Task: estimate the rSCAN result for the GaInCu₂O₄(101̄0) surface [P3̄m1, trigonal] (t_film = 5.4 Å).
Answer: calculated smallest valence-to-conduction band gap at the same k-point 1.295 eV

Task: estimate the PBE+D3(BJ) result for Pb substituting for Ga (site 2 of 3) in InGa3Te2Se2 [P3m1] (1 in 12).
Answer: substitutional energy 1.1 eV

Q: What does SevenNet-0 (machine-learned potential) give for Pd₃CoGe₂Si₂ [Pm, monoclinic]?
A: The Voigt–Reuss–Hill shear modulus is 20.10 GPa, the Young's modulus E in the Hill approximation is 57.29 GPa and the maximum zone-centre vibrational frequency of the computational cell is 354.4 cm-1.

Task: estimate the PET-OMat-S (machine-learned potential) result for an Al atom occupying a Sn lattice site in SnGe₇ [P3m1, trigonal] (on 1 of 4 sublattice sites).
Answer: substitutional energy -0.1 eV

Q: What does GGA-PBE give for the Ruddlesden-Popper RuBa₂O₄(001) surface (t_film = 6.7 Å)?
A: The average DOS within approximately ±0.2 eV of the Fermi level is 0.685 states/eV per atom.

Task: estimate the DFT-LDA result for In₃TiO₆ [R3, rhombohedral] (remark: doubtful: it includes the strain energy of another functional's geometry).
Answer: energy relative to the composition-weighted average of Ti₂O₃ and In₂O₃ in their R3̄c forms 48.96 meV atom⁻¹

Q: What does HSE06 hybrid DFT give for HfSrO₃ [Imma, orthorhombic]?
A: The calculated VBM–CBM gap is 5.5 eV.
Experimentally, HfSrO3 (cubic perovskite, Pm-3m) has a band gap of 6.1 eV.

Task: estimate the MACE-MPA-0 (machine-learned potential) result for the CdNaSb(010) surface [Pnma, orthorhombic] (t_film = 11.8 Å).
Answer: surface energy per unit area 0.4 J/m2

Q: What does GGA-PBE give for the (11-20) surface of Cu2GaAlO4 [P-3m1] (4.4 Å film)?
A: The calculated smallest valence-to-conduction band gap at the same k-point is 0.839 eV.

Q: What does r2SCAN meta-GGA give for the GaIn₂As₃(010) surface [Cc, monoclinic] (t_film = 12.6 Å)?
A: The valence band maximum below the vacuum level is 5.1 eV.

Q: What does GGA-PBEsol give for the LaSbTe(101) surface [P4/nmm, tetragonal] (t_film = 7.9 Å)?
A: The E_vac − E_CBM is 4.7 eV.

Q: What does GGA-PBE give for the C14 Mg₂Sr(101̄0) surface (t_film = 16.8 Å)?
A: The mean nearest-neighbor separation is 3.331 Å, the geometric slab thickness excluding atomic radii is 15.05 Å and the shortest interatomic distance is 3.135 Å.